Simulation summary

Crystal & Space group & System & Theory & Remark & Result \\
\hline
amorphous SiO2 with 2.1 OSiMe3 and 2.1 OH per nm² & - & recoil ejection of Si(CH3)3 from the surface, kick along the outward normal to the group Si(CH3)3 as a whole, which has 1 Si-O bond to the surface and whose Si lies 2.09 Å below the highest atom, 1.45 nm² cell at 0 K, one trajectory after a recoil of 11.59 eV & r²SCAN molecular dynamics & a learned potential made the glass & sum of the sphere-projected local magnetic moments on the Si(CH$_3$)$_3$ at 10.3 fs 0.00 μB; sum of the sphere-projected local magnetic moments on the Si(CH$_3$)$_3$ at 20.8 fs 0.00 μB; sum of the sphere-projected local magnetic moments on the Si(CH$_3$)$_3$ at 31.3 fs 0.00 μB; sum of the sphere-projected local magnetic moments on the Si(CH$_3$)$_3$ at 44.8 fs 0.00 μB; sum of the sphere-projected local magnetic moments on the Si(CH$_3$)$_3$ at 61.3 fs 0.00 μB; sum of the sphere-projected local magnetic moments on the Si(CH$_3$)$_3$ at 80.8 fs 0.00 μB \\
a-InGaZnO$_4$ (low density, 4.75 g/cc) & - & Zn atom (neighbours O at 1.90, 2.03 and 2.20 Å; H at 1.68 Å; nearest metal Zn at 2.68 Å; 1.68 Å from the defect) at an O vacancy holding one H (charge 0; as H on metal; the missing O was bonded to 2 In and 1 Zn; nearest metals In at 2.1 Å, Zn at 2.2 Å, In at 2.4 Å, Ga at 3.1 Å and Ga at 3.8 Å) & LAK on r²SCAN geometries & not checked against measurements; a learned potential made the glass; it may ionize in a larger cell; the isotropic part lacks core polarization; this form is never the stable one in HSE06 & ⁶⁷Zn isotropic hyperfine parameter A$_{iso}$ 26.0 MHz; principal value of A(⁶⁷Zn) with the smallest magnitude 24.0 MHz; ⁶⁷Zn HFC tensor principal value of intermediate magnitude 25.2 MHz; largest-magnitude ⁶⁷Zn A-tensor principal component 28.8 MHz \\
Pmn21-HfO$_2$ (polar orthorhombic) as a freestanding (100) slab 8 cation layers thick & - & indexed on a 3.4 × 5.1 × 3.8 Å cell, with 2 H2O taken up on each face per 39 Å² cell & r²SCAN+rVV10 & not checked against measurements & formation energy relative to monoclinic P21/c bulk and gas-phase H$_2$O at 0 K 240.4 meV per cation; bulk energy of the parent phase with respect to monoclinic P21/c bulk 109.9 meV per cation \\
Si3N4 on Si(111) & - & N atom (bonded to 1 H at 1.01 Å and 2 Si at 1.76 to 1.77 Å; 2.4 Å from the defect's centre; 1.2 Å into the amorphous Si3N4 from the interface) at an N vacancy (charge -1; 2.2 Å into the amorphous Si3N4 from the interface) in a stack & HSE06 ΔSCF & atoms' shifts narrowly missed their lab check; one small model of the interface & ΔE$_B$(N 1s) referenced to the average line position inside the a-Si$_3$N$_4$ layer without the defect 0.05 eV \\
O on N's site with added H near the interface of pseudomorphic Al0.25Ga0.75N on GaN(0001) & - & 4.2 Å into the GaN from interface 1, the Ga face, (0001), of GaN against Al0.25Ga0.75N & r2SCAN meta-GGA & one site in one model; one charge is only metastable; the passivant doesn't stay bonded at the defect; the same calculation in HSE06 missed its lab check & thermodynamic charge-state transition energy (+2/+1) from the valence band top of GaN 2.63 eV \\
NH-terminated TiN(111) with NH at every N site of the next layer & - & reaction N-H* + AlCl3 → N-AlCl2* + HCl (first ligand exchange), 0.93 nm² cell & rev-vdW-DF2//r²SCAN+rVV10 & not checked against measurements & adsorption energy before reaction, E(adsorbed) − E(separated) -1.84 eV; reaction energy after desorption of the gaseous product, relative to the separated reactants -0.77 eV; energy of the adsorbed products relative to the separated reactants, before desorption -1.18 eV; E$_{des}$ of the gaseous product 0.41 eV \\
amorphous indium gallium zinc oxide with an atomic ratio of In:Ga:Zn = 1:1:4 & - & O atom (bonded to 1 In and 3 Zn at 1.95 to 2.21 Å), defect-free, quenched sample 6 & r2SCAN meta-GGA & such values missed their lab check; a learned potential made the glass & nuclear quadrupole coupling constant C_Q of ¹⁷O -1.90 MHz; quadrupolar asymmetry parameter η$_Q$ 0.46 \\
zinc-blende silicon carbide & - & Cr$_\text{i}$ defect, charge +1, 5 unpaired electrons, no free-carrier scattering & PBEsol (partly with r²SCAN force constants) + T-matrix and Boltzmann transport & the same calculation in r2SCAN missed its lab check on dopants that give free carriers; the defect's scattering is probably a little low; leaves out scattering by the defect's spin or reorientation; may not be converged in the phonon mesh; rough, as it's largely extrapolated to long waves & lattice thermal conductivity at room temperature for a defect concentration of 1 × 10²¹ cm⁻³ 83.5 W/mK \\
bare anatase TiO2(101) & - & O atom (bonded to C and Al, and to Ti of the surface) of intact adsorbed AlMe2(OiPr), coverage 0.86 per nm² & PBEsol ΔSCF on r²SCAN+rVV10 geometries & not checked against measurements & O 1s core-level shift with respect to O bound to C and Al in gaseous dimethylaluminum isopropoxide -0.06 eV \\
reaction Ti(N(CH3)2)4* → Ti(N(CH3)2)3* + N(CH3)2* on Si/Ti-terminated C54-TiSi2(131) (axes a < b < c) & - & - & rev-vdW-DF2 & this method puts whole depositions too far uphill & reaction energy with each species adsorbed separately -1.56 eV \\
initially bare cubic TaN(100), then modified (added Cl: 1.3 per nm²) & - & recoil ejection of Cl from the surface, kick along the outward normal to the Cl atom, which has 1 Cl-Ta bond to the surface and is outermost, 0.77 nm² cell at 0 K, one trajectory after a recoil of 4.672 eV & r²SCAN molecular dynamics & the fragment may still share charge with the slab where its flight was stopped & spin moment inside the atomic spheres of the chlorine at 10.37 fs 0.00 μB; spin moment inside the atomic spheres of the chlorine at 22.63 fs 0.00 μB; spin moment inside the atomic spheres of the chlorine at 36.84 fs 0.00 μB; spin moment inside the atomic spheres of the chlorine at 50.3 fs 0.00 μB; spin moment inside the atomic spheres of the chlorine at 67.14 fs 0.00 μB \\
amorphous In-Zn-O with In:Zn = 2:1 & - & Zn atom (bonded to 4 O at 1.93 to 1.99 Å), defect-free, quenched sample 8 & r2SCAN meta-GGA & such values missed their lab check; a learned potential made the glass & C_Q(⁶⁷Zn) -14.9 MHz; quadrupolar asymmetry parameter η$_Q$ 0.89 \\
amorphous In-Zn oxide (In:Zn = 1:5) & - & O atom (bonded to 2 In and 2 Zn at 1.98 to 2.20 Å), defect-free, quenched sample 3 & r2SCAN meta-GGA & such values missed their lab check; a learned potential made the glass; the sign means little, as η is near 1 & nuclear quadrupole coupling constant C_Q of ¹⁷O -2.89 MHz; quadrupolar asymmetry parameter η$_Q$ 0.95 \\
NbB2 & P6/mmm & Cl trapped at a vacancy of Nb, Cl next to 10 B and 2 Nb, including the vacancy's formation, Cl taken from Cl2 gas, removed Nb referred to the pure element & RPBE on rescaled r²SCAN geometries & not checked against measurements; the real crystal is probably full of vacancies, unlike this ideal one & solution energy without ZPE correction 7.62 eV; E$_{sol}$ incl. r2SCAN ZPE 7.65 eV \\
ZrSiO4 & I41/amd & Al on Si's site next to F on O's site, charge -1, spin 1/2, about Cs symmetry, nucleus: O with 1 Si at 1.62 Å and 2 Zr at 2.14 to 2.27 Å, 2.27 Å from the atom with the most spin & PBEsol on HSE06 geometries & - & isotropic ¹⁷O HFCC 1.39 MHz; axial component of the ¹⁷O hyperfine tensor, (A∥ − A$_{iso}$)/2 -0.26 MHz; C$_Q$(¹⁷O) -2.68 MHz; Voronoi spin population of the atom 0.005 electrons \\
amorphous indium gallium zinc oxide with an atomic ratio of In:Ga:Zn = 1:3:2 & - & Ga atom (bonded to 5 O; 3.10 Å from the defect) at an O vacancy holding two H (charge 0; as two H on metals; the missing O was bonded to 2 Ga and 2 Zn; nearest metals Zn at 1.9 Å, Ga at 2.0 Å, Ga at 2.1 Å, Zn at 2.4 Å and Zn at 3.4 Å) & HSE06 on r²SCAN geometries & such values missed their lab check; a learned potential made the glass; the sign means little, as η is near 1 & ⁷¹Ga quadrupolar coupling constant C_Q 16.4 MHz \\
amorphous indium gallium zinc oxide with an atomic ratio of In:Ga:Zn = 3:1:1 & - & In atom (neighbours O at 2.04, 2.08, 2.15, 2.32 and 2.37 Å; nearest metal Zn at 3.09 Å; 2.16 Å from the defect) at an O vacancy (charge +2; the missing O was bonded to 4 In; nearest metals In at 2.2 Å, In at 2.4 Å, In at 2.5 Å, In at 2.8 Å and Zn at 3.3 Å) & HSE06 ΔSCF on r²SCAN geometries & not checked against measurements; a learned potential made the glass; includes a lasting rearrangement of the glass; without the cell's charged background, about 0.2 eV higher per unit of positive charge & indium 3d core-level binding energy minus its mean value in the film without defects 0.34 eV \\
gaseous CuCl(thf) & - & name: chloro(tetrahydrofuran)copper & binary-encounter-Bethe (BEB) theory on G0W0 levels//ωB97X-D3(BJ) & not checked against measurements & ⟨σ$_{ion}$ v⟩ for Maxwellian electrons at kT_e = 2 eV 4.9e-16 m³/s; ⟨σ$_{ion}$ v⟩ for Maxwellian electrons at kT_e = 3 eV 3.6e-15 m³/s; ⟨σ$_{ion}$ v⟩ for Maxwellian electrons at kT_e = 5 eV 2.2e-14 m³/s; ⟨σ$_{ion}$ v⟩ for Maxwellian electrons at kT_e = 10 eV 1.2e-13 m³/s \\
interstitial carbon near the interface of nitridated SiO$_2$ on 4H-polytype SiC(11$\bar{2}$0) & - & 7.3 Å into the 4H-SiC from interface 2, bonded to 1 C + 2 Si at charge +2, bonded to 1 C + 3 Si at charge -2 & HISS & one site in one model; the same calculation in HSE06 missed its lab check & effective electron correlation energy, U_eff, of the defect in charge state +1 0.72 eV; effective electron correlation energy, U_eff, of the defect in charge state 0 1.40 eV; effective electron correlation energy, U_eff, of the defect in charge state -1 0.17 eV \\
F-43m 3C-SiC with Mg impurities filling 3.12% of the C sites (N_Mg = 1.5×10²¹ cm⁻³) & - & periodic array of neutral dopants, at the undoped r2SCAN lattice, site symmetry 3m, no spin-orbit coupling & LAK on r²SCAN geometries & not checked against measurements; another form is close in energy, and other methods may prefer it & energy shift on doping of the lowest component of the split conduction band minimum -0.560 eV; spectral weight of the lowest CBM-derived level 10 %; doping-induced energy shift of the second level from the bottom of the split CB edge manifold -0.051 eV; fraction of conduction-band-edge spectral weight in the second lowest of the split levels 55 %; energy shift upon doping of the third-lowest level of the split conduction band minimum 0.031 eV; spectral weight of the third-lowest CBM-derived level 31 % \\
clean β-Ga$_2$O$_3$(010) slab & - & ordered monolayer of the amine C6H7N (R-NH2 → RNH2*, R = phenyl), 2.91 molecules per nm², 2 per cell & rev-vdW-DF2 & this kind of calculation missed its lab check; such tilts were far too large & average angle between the molecular tails and the surface normal 30.5 ° \\
reaction Rh(C2H4)2(acac)* → Rh(C2H4)2* + acac* on Rh(111) precovered with 10.2 H per nm² & - & 1.57 nm² cell, acac: acetylacetonate & rev-vdW-DF2 & this method missed its lab check on clean surfaces' barriers; any barrier to entering the layer is left out & E$_{TS}$ relative to the gas-phase reactant -1.61 eV \\
step MoCl$_5$* + H* → MoCl$_4$* + HCl* on Si-terminated Mo$_3$Si(110) at a pre-existing H coverage of 14.8 per nm² & - & 1.35 nm² cell & harmonic transition-state theory on r²SCAN+rVV10//rev-vdW-DF2 & the same calculation in rev-vdW-DF2 missed its lab check on clean surfaces' barriers; the layer rearranges into a higher form than its reference, and a lower one may exist; only an estimate, as no saddle converged; may be too fast, as any rise to the separated fragments isn't counted & common logarithm of the rate constant of the forward reaction in s⁻¹ per site, at 200 °C and unit coverages -1.6; common logarithm of the rate constant of the forward reaction in s⁻¹ per site, at 300 °C and unit coverages 1.2; common logarithm of the rate constant of the forward reaction in s⁻¹ per site, at 400 °C and unit coverages 3.1 \\
regular Si-Si bond with added H and OH near the interface of SiO2 on Si(001) & - & 0.2 Å into the amorphous SiO2 from interface 2 & HSE06 hybrid DFT & one site in one model; shallow levels aren't counted; a lower structure may be missing; its depth differs with its charge & stable charge state throughout the Si band gap 0.00 e \\
amorphous indium gallium zinc oxide with an atomic ratio of In:Ga:Zn = 4:1:1 & - & O atom (bonded to 4 In; to 3 In without the defect; 3.81 Å from the defect) at an O vacancy (charge 0; the missing O was bonded to 4 In; nearest metals In at 2.0 Å, In at 2.1 Å, In at 2.5 Å, In at 2.7 Å and Ga at 3.4 Å) & r2SCAN meta-GGA & not checked against measurements; a learned potential made the glass; with the core hole its sign may differ & O 1s BE shift (initial state only) vs. mean O BE of the defect-free film -0.03 eV; initial-state chemical shift of the O 1s XPS binding energy from the same atom's defect-free value 0.27 eV \\
one helium atom introduced into the amorphous Ti$_{42}$Si$_8$N$_{50}$ structure & - & in one cell, at the most stable site, with nearby atoms Ti 2.34, N 2.52, N 2.80 Å away & r2SCAN meta-GGA & a most stable site has a host atom moved to another place, and a lower one may have been missed; a learned potential made the glass & helium vibrational wavenumber in the fixed host (lowest of three modes) 65 cm⁻¹; frequency of the second-lowest of the three helium vibrational modes with the host held fixed 208 cm⁻¹; helium vibrational wavenumber in the fixed host (highest of three modes) 385 cm⁻¹ \\
SiH$_2$CH$_3$ adsorbed on Co/Si-terminated CoSi(100) precovered with 1.9 (EtCp) per nm² & - & 1.56 nm² cell & rev-vdW-DF2 & - & net QTAIM charge on the adsorbate 0.06 e; adsorption-induced work function change -0.02 eV; top harmonic vibrational frequency of the adsorbed species 3009 cm⁻¹ \\
binding of C$_2$H$_4$O$_7$P$_2$⁴⁻ to [V(H$_2$O)$_6$]³⁺ in water to give [V(C$_2$H$_5$O$_7$P$_2$)(OH)(H$_2$O)$_3$]⁻ and 2 H$_2$O & - & ligand, in any protonation state: 1-hydroxyethane-1,1-diphosphonate & LC-ωPBE-D3(BJ)/SMD//B3LYP-D4 with no outer waters & the same calculation in ωB97M-V/SMD missed its lab check; the method's mean absolute error on like measurements is 10.4 log units & log10 of the association constant at 25 °C 52.8 \\
aqueous cleavage of the Zn-O bond of Zn(OH)(H2O)2-OZn(OH)(H2O)2 (a cluster model of an oxide of In, Ga, Zn or Sn, such as IGZO or ITO) by HF with H3O⁺ & - & 3 further explicit waters, etchant at 1 mol/L, its parts already together, a path on which the metal first binds the new group & LC-ωPBE-D3(BJ)/SMD//B3LYP-D4 & this method missed its lab check; the metal has fewer neighbors than in many solids, so may react far more easily than its film; the metal may hold too few waters; ωB97M-V's barriers on metals are below measured ones; forms with a further bridge, which can be much lower, were left out & ΔG‡(25 °C, largest rise from reactants or any earlier minimum) 36.9 kJ/mol; log10 of the per-bond transition state theory rate in s⁻¹ at 25 °C with 1 M preformed etchant complex 6.3 \\
Ge–Si bond cleavage in GeH$_2$(SiH$_3$)-SiH$_3$ (a cluster model of SiGe) by HF$_2$⁻ in aqueous solution & - & 2 further explicit waters, etchant at 1 mol/L, direct path with no adduct & ωB97M-V/SMD//B3LYP-D4 & this method missed its lab check & electronic energy ΔE of the prereaction complex referenced to the free reactants -17.2 kJ/mol; relative electronic energy of the TS (Ge-F formation, Ge-Si cleavage, one H transfer) vs. separated reactants 116.7 kJ/mol; electronic energy of the post-reaction complex with respect to the separated reactants -23.4 kJ/mol \\
interstitial O near the interface of amorphous HfO2 on amorphous In3GaZn2O8 & - & 0.8 Å into the amorphous HfO2 from interface 2, bonded to 3 Hf + 1 Zn at charge 0, bonded to 3 Hf + 1 Zn at charge -2, Fermi level at the VBM of amorphous In3GaZn2O8, against O2 molecules & HISS & one site in one model; not checked against measurements & formation energy of the defect with charge q = 0 0.81 eV; formation energy of the defect with charge q = -1 3.66 eV; formation energy of the defect with charge q = -2 5.66 eV \\
adsorbed SiH$_3$CH$_3$ on the Si-terminated CoSi$_2$(111) slab with a preadsorbed iPr-dad coverage of 0.7 nm⁻² & - & 1.49 nm² cell, iPr-dad: 1,4-diisopropyl-1,4-diazabutadiene & optB88-vdW//rev-vdW-DF2 & the same calculation in rev-vdW-DF2 missed its lab check on clean surfaces; the clean surface's cell may differ in width & ΔΔE_ads vs. clean surface (positive = weaker binding) -0.12 eV \\